First-principles data

r2SCAN+D3(BJ)-ATM gives Sb replacing As (site 2 of 2) in monoclinic Ba₂GeAs₂ (space group P2₁/c, monoclinic) (on 1 of 16 sublattice sites) (remark: doubtful: it includes the strain energy of another functional's geometry) a ΔE_sub of 0.43 eV.